First-principles data

Crystal  Symmetry  Case  Method  Remark  Result
amorphous InGaZnO<sub>4</sub> with 6.9 OH/nm²  -  band of the O-H stretch of weakly hydrogen-bonded OH bonded to Ga (one mode per cell) at the reacting site before the step O-H* + TiCl4 → O-TiCl3* + HCl, cell covering 1.2 square nanometres  DFT (PBEsol)  one small patch, and a learned potential made the glass  mean internuclear distance r of the bonds taking part in the stretch 0.985 Å
polar Pca2₁ phase of ZrO<sub>2</sub> with 6.25 cat.% La and 6.25 cat.% Ta  -  (001) film, -2% biaxial strain, Zr<sub>28</sub>La<sub>2</sub>Ta<sub>2</sub>O<sub>64</sub> SQS cell, homogeneous polarization switching via the tetragonal phase  DFT (PBEsol)  the same calculation in r2SCAN+rVV10 missed its lab check; real films switch at far lower fields  forward intrinsic coercive field (maximum-slope estimate from the switching path) 7.3 MV/cm; intrinsic E<sub>c</sub> from the steepest slope of the path (backward) 8.1 MV/cm
HCHO on CO/Ru(0001) at a precoverage of 9.8 CO/nm²  -  1.02 nm² of surface per periodic cell  rev-vdW-DF2  -  net adsorbate charge (Bader partitioning of the electron density) 0.06 e; adsorption-induced work function shift Δφ -0.61 eV; highest-frequency harmonic mode of the adsorbate 3024 cm-1
amorphous SiO<sub>2</sub> with one OH group to six Si, containing one interstitial Ga atom  -  charge +1, Fermi level at the gap centre, ⟨lowest-energy site⟩ averaged over the simulation cells  r2SCAN+rVV10 on r2SCAN geometries  not checked against measurements; the glass is a bond-switching model  solution energy referenced to bulk Ga 0.44 eV; E<sub>sol</sub> (ref. free Ga atom) -2.59 eV
a bilayer of H-WSeTe (Se-W-Te from the bottom) on H-WSeTe (Te-W-Se from the bottom) in AbA CbC stacking  -  sites lettered from the bottom, anions in capitals  optB86b-vdW  not checked against measurements  interlayer shear mode frequency in the rigid-layer approximation 12.0 cm-1; rigid-layer LBM frequency 22.2 cm-1
reaction Ru(dmbd)(CO)3* → Ru(CH3C(CH2)C(CH2)CH2)(CO)3* + H* on Al-terminated RuAl(100) precovered with 14.9 Al per nm²  -  1.61 nm² cell, dmbd: 2,3-dimethylbutadiene  harmonic transition-state theory on rev-vdW-DF2  this method missed its lab check on clean surfaces' barriers; the surface itself rearranges; an adsorbed state may be short-lived; the barrier may be far too high, as the path may not begin at the reactant's lowest pose; the layer is metastable; DFT didn't follow the whole path; may be too fast, as any rise to the separated fragments isn't counted  log10(k<sub>1</sub>/s⁻¹), forward step, T = 200 °C -1.3; log10(k<sub>1</sub>/s⁻¹), forward step, T = 300 °C 1.1; log10(k<sub>1</sub>/s⁻¹), forward step, T = 400 °C 2.8
gas-phase ligand exchange Al(CH3CH(CH3)O)(CH3)2 + In(CH3)3 → Al(CH3)3 + In(CH3CH(CH3)O)(CH3)2  -  -  ωB97X-D3(BJ)  -  Al-C distance (new bond, first product) 1.96 Å; MBO(Al–C) for the new bond in the first product 1.06; Hirshfeld partial charge on the Al atom of the first product 0.59 e; In-O distance (new bond, second product) 2.00 Å; Mayer bond order of the new In-O bond in the second product 0.88; Hirshfeld partial charge q(In) in the second product 0.64 e
Ge(100)-(2×1), with one H on each dimer atom  -  recoil ejection of GeH from the surface, kick along the outward normal to the group GeH as a whole, which has 3 Ge-Ge bonds to the surface and whose Ge lies 1.45 Å below the highest atom, 1.28 nm² cell at 0 K, one trajectory after a recoil of 8.04 eV  r2SCAN molecular dynamics  -  sphere-integrated magnetic moment on the GeH fragment after 121.57 fs 0.18 μ_B; sphere-integrated magnetic moment on the GeH fragment after 149.39 fs 0.27 μ_B; sphere-integrated magnetic moment on the GeH fragment after 181.88 fs 0.30 μ_B
amorphous SiO<sub>2</sub> with 4.1 OH groups/nm²  -  C atom (in C2H5OSi; bonded to 3 H and C) of the adsorbed product of the step O-H* + (O)2Si(OEt)2* → (O)3Si(OEt)* + EtOH (earlier: Si(OEt)4 binds at O-H and loses OEt as EtOH, then the grafted group loses OEt as EtOH to another O-H), surface coverage 0.69 nm⁻²  HSE06 ΔSCF on r2SCAN+rVV10 geometries  not checked against measurements; one small patch, and a learned potential made the glass; the surface is metastable, as it has a lower form; the product may have lower forms  shift in C 1s core-electron binding energy from that of C bonded to 3 H and C in gas-phase Si(OEt)4 -0.10 eV
ligand redistribution CrO<sub>2</sub>Cl<sub>2</sub>(g) + SiH<sub>2</sub>Cl<sub>2</sub>(g) → CrH(O)<sub>2</sub>Cl(g) + SiHCl<sub>3</sub>(g)  -  -  ωB97M-V//ωB97X-D3(BJ)  -  Eckart transmission coefficient for the highest-energy transition state at 100 °C 1; Eckart transmission coefficient for the highest-energy transition state at 200 °C 1; Eckart transmission coefficient for the highest-energy transition state at 300 °C 1; Eckart transmission coefficient for the highest-energy transition state at 400 °C 1
the reaction SiH2I2* → SiHI2* + H* on Co/Si-terminated CoSi(100) precovered with 3.4 CH2CHCH2 per nm²  -  1.17 nm² cell  r2SCAN+rVV10//rev-vdW-DF2  the same calculation in rev-vdW-DF2 missed its lab check on clean surfaces' barriers; the layer rearranges into a higher form than its reference, and a lower one may exist; the slab's lower magnetic state isn't used  activation barrier for the back reaction starting from separately adsorbed products 0.14 eV; transition-state energy relative to the gas-phase reactant -1.73 eV
2H-AlN  -  B<sub>Al</sub>-N<sub>i</sub> pair, charge +2, spin 1/2, about Cs symmetry, nucleus: Al with 4 N at 1.85 to 1.90 Å, 2.6 Å from the atom with the most spin  r2SCAN on HSE06 geometries  -  e²qQ/h of ²⁷Al 7.08 MHz; integrated spin magnetization in the atom's Voronoi volume 0.004 electrons
amorphous Ga-Zn oxide (Ga:Zn = 2:1)  -  O atom (neighbours Ga at 1.89 Å (which has 4 O), Ga at 1.95 Å (5 O), Zn at 2.08 Å (4 O), Ga at 2.09 Å (4 O); 3.67 Å from the defect) at an O vacancy holding two H (charge 0; as two H on metals; the missing O was bonded to 2 Ga and 2 Zn; nearest metals Zn at 1.7 Å, Ga at 2.0 Å, Ga at 2.2 Å, Zn at 2.4 Å and Zn at 3.5 Å)  r2SCAN ΔSCF  not checked against measurements; a learned potential made the glass  core-electron binding energy shift ΔCEBE of O 1s from the O mean in the defect-free film 0.27 eV
H2O2 adsorbed on Rh(111) precovered with 6.0 Cl per nm²  -  1.01 nm² cell  rev-vdW-DF2  this method missed its lab check on clean surfaces; an adsorbed state may be short-lived  adsorption energy E<sub>ads</sub> (negative = bound) -0.65 eV; shift in adsorption energy vs. the clean surface (positive if weaker) -0.02 eV
Ga<sub>2</sub>O<sub>3</sub> in the amorphous state  -  O atom (bonded to 3 Ga at 1.80 to 1.99 Å), no defects, quench #7  r2SCAN meta-GGA  such values missed their lab check; a learned potential made the glass  nuclear quadrupole coupling constant C_Q of ¹⁷O 3.86 MHz; asymmetry η<sub>Q</sub> of the quadrupole coupling tensor 0.65
TiN(111) with a complete NH monolayer at the would-be N positions  -  Cl atom (bonded to Al; accepting 2 H bonds from N; one of 3 alike) of intact adsorbed AlCl3, surface coverage 1.08 nm⁻²  PBEsol ΔSCF on r2SCAN+rVV10 geometries  not checked against measurements; an idealized termination; a bond of the surface opens  Cl 2p3/2 binding energy shift relative to Cl bonded to Al in gas-phase AlCl<sub>3</sub> (work function of the adsorbate-free surface added) -4.74 eV
HfO<sub>2</sub>  Pca2<sub>1</sub>  Ti<sub>Hf</sub>-O<sub>i</sub> pair, charge -1, spin 1/2, about C1 symmetry, nucleus: Ti with 7 O at 1.86 to 2.44 Å, part of the defect, 2.96 Å from the atom with the most spin  HSE06 hybrid DFT  not checked against measurements; this charge is never the stable one; the electron may be partly the host's own  ⁴⁷Ti quadrupolar coupling constant 39.6 MHz; asymmetry of the EFG tensor 0.35
β-ZrF<sub>4</sub>(100) bearing one additional ZrF<sub>4</sub> unit  -  reaction Zr(acnac)2* + 2 F* → ZrF2(acnac)2(g) (acnac = 4-iminopent-2-en-2-olate) at the added Zr atom (originally bonded to 6 F), simulation cell with a 1.54 nm² cross-section parallel to the surface  ωB97M-V//r2SCAN+rVV10  not checked against measurements  energy to desorb the etch product 3.32 eV
rutile SnO2  P42/mnm  Ir on Sn's site, charge +2, spin 1/2, about D2h symmetry, nucleus: Ir with 6 O at 1.87 to 1.95 Å, part of the defect and with the most spin  r2SCAN on HSE06 geometries  transition-metal guests' couplings missed their lab check; the orbital term is left out, and may be large; the isotropic part lacks core polarization; in a test radical the isotropic part was over 25% off the all-electron value  anisotropic ¹⁹³Ir hyperfine constant b (A∥ = a + 2b) -16.9 MHz
interstitial In near the interface of amorphous Al2O3 on amorphous InGaZn4O7  -  4.6 Å into the amorphous Al2O3 from interface 1, bonded to 5 O at charge +3, bonded to 1 Al + 3 O at charge +1, Fermi level at the VBM of amorphous InGaZn4O7, against tetragonal In  r2SCAN meta-GGA  one site in one model; not checked against measurements  formation energy (q = +1) -0.20 eV
B substituting for Si at the coincidence interface of Si-terminated CoSi2(111) with Ti(0001)  -  one solute atom per 0.86 nm², matched at 7:12 surface cells, rotated by 10.9°, Ti strained by -2.2% and -2.2%  RPBE  the same calculation in r2SCAN missed its lab check; an idealized interface, with no sites tried inside the Ti; the partner has distorted; the fracture surfaces are metastable; may depend strongly on the coverage; the interface was relaxed in a higher electronic state; the conductor would break within itself first  ΔW<sub>sep</sub> per solute atom (Rice-Wang), solute on the Ti fracture surface, negative for embrittlement 0.95 eV
single interstitial Pt atom in a-Ru<sub>50</sub>Ta<sub>50</sub>  -  optimized from starting points in the largest free-volume pockets, avg. over sites  RPBE on r2SCAN geometries  the same calculation in r2SCAN missed its lab check; a learned potential made the glass; single hops understate the barrier to diffusion  smallest single-jump activation barrier 1.33 eV
polar orthorhombic (Pca21) ZrO2 with Ba on 6.25% of the cation sites and compensating vacancies on 3.12% of the O sites  -  clamped to the polar phase's (001) plane at 0% biaxial strain, in its own lowest orientation, one quasi-random Zr30Ba2O62 cell  r2SCAN+rVV10  -  V per cation 34.55 Å³; average in-plane normal stress, (σ<sub>1</sub> + σ<sub>2</sub>)/2, tension positive 0.0 GPa
O-vacancy defect close to the Al<sub>2</sub>O<sub>3</sub> (amorphous)/ZnO(11-20) heterointerface  -  1.7 Å into the amorphous Al2O3 from interface 1, total charge +2, reaction: H in the O vacancy + H on a nearby anion → the vacancy + H2  HSE06 + transition-state theory with a kT/h prefactor  one path at one site in one model; not checked against measurements  log10(k<sub>forward</sub> [s⁻¹]), ZPE included, at 125 °C 9.1; log10(k<sub>forward</sub> [s⁻¹]), ZPE included, at 400 °C 10.9; base-10 logarithm of the reverse rate constant (s⁻¹) including zero-point energy at 125 °C 8.3; base-10 logarithm of the reverse rate constant (s⁻¹) including zero-point energy at 400 °C 10.4
HfB<sub>2</sub>  P6/mmm  V_B–C complex, C coordinated by 3 B  r2SCAN meta-GGA  rough, from a coarse k-mesh  relaxation volume ΔV<sub>rel</sub> -2.3 Å³
amorphous In-Zn oxide (In:Zn = 5:1)  -  In atom (bonded to 5 O at 2.10 to 2.17 Å), defect-free, quenched sample 6  r2SCAN meta-GGA  such values missed their lab check, which had only other elements; a learned potential made the glass  indium-115 quadrupolar coupling C_Q 283 MHz; asymmetry η<sub>Q</sub> of the quadrupole coupling tensor 0.45
4H-SiC  -  B<sub>C</sub>-Cl<sub>C</sub> pair, most favourable atomic arrangement for each defect charge  r2SCAN meta-GGA  its two charges lie on unlike sites or axes; not checked against measurements  (+/0) level relative to the valence band maximum 1.95 eV; d(E<sub>T</sub> − E<sub>V</sub>)/dp, +1/0 level 4 meV/GPa; d[E<sub>C</sub> − ε(+1/0)]/dP -1 meV/GPa
subsurface interstitial O under the Si/Ti-terminated Ti5Si3(0001) surface  -  the most weakly bound atom of an adsorbed layer of 4.2 O atoms/nm² (2 per cell), with the others left on the surface, most stable site up to 2.15 Å deep  r2SCAN+rVV10 on rescaled rev-vdW-DF2 geometries  the same calculation in rev-vdW-DF2 missed its lab check on pure metals; the slab may have a lower magnetic state  relative energy (on-surface oxygen taken as zero) -1.53 eV
aqueous Ge–N bond cleavage by H2O in GeF<sub>3</sub>-NH<sub>2</sub> (oxidized Ge nitride surface cluster)  -  3 additional explicit water molecules, pure water, associative mechanism  LC-ωPBE-D3(BJ)/SMD//B3LYP-D4  this method missed its lab check  ΔG‡ of TS4 measured from the separated reactants (Ge–O bond-forming step, 25 °C) -44.6 kJ/mol; ΔG of adduct intermediate IM4 with respect to the separate reactants at 25 °C -79.4 kJ/mol; ΔG(TS5) relative to the separated reactants, Ge-N bond breaking with H transfer, 25 °C 1.1 kJ/mol; ΔG of the product complex vs. separated reactants (25 °C) -87.0 kJ/mol
amorphous indium-zinc oxide (1:3 In:Zn)  -  O atom (bonded to 4 Zn; 3.16 Å from the defect) at an O vacancy with one H 4.1 Å away (charge -1; as H on metal; the missing O was bonded to 1 In and 3 Zn; the metals nearest to the vacant site are In at 1.4 Å, Zn at 1.8 Å, Zn at 2.1 Å, Zn at 2.7 Å and Zn at 3.3 Å)  HSE06 on r2SCAN geometries  such values missed their lab check; a learned potential made the glass; it may ionize in a larger cell; metals trap two of the electrons, and in HSE06 such forms are almost never as stable as charge +1  nuclear quadrupole coupling constant C_Q of ¹⁷O 1.94 MHz
the gas-phase ligand exchange HfHCl3 + SiH4 → HfH2Cl2 + SiH3Cl  -  -  ωB97M-V//ωB97X-D3(BJ)  not checked against measurements; the saddle lies below the separated products  Δ‡H at 298 K (singlet PES, referenced to separated reactants) 102.6 kJ/mol
h-BN  -  O<sub>N</sub>-v<sub>B</sub> pair, at the measured lattice, charge -1, spin 1/2, about C2v symmetry, nucleus: N with 3 B at 1.43 to 1.47 Å, 2.47 Å from the atom with the most spin, mean of 2 alike  HSE06 hybrid DFT  -  isotropic hyperfine parameter A<sub>iso</sub> of ¹⁴N 7.31 MHz; dipolar hyperfine coupling T of ¹⁴N (A∥ = A<sub>iso</sub> + 2T) 1.20 MHz; ¹⁴N quadrupole coupling constant e²qQ/h -0.06 MHz; integrated spin magnetization in the atom's Voronoi volume 0.018 electrons; atomic s spin population ρ<sub>s</sub> (PAW sphere) 0.003 electrons; p contribution to the site's PAW-sphere spin magnetisation 0.014 electrons